Calculated properties

With optB86b-vdW, we obtain for the lead mercury gold sulfide PbHgAu4S4 (C2) a volume of 23.4 Å³/atom.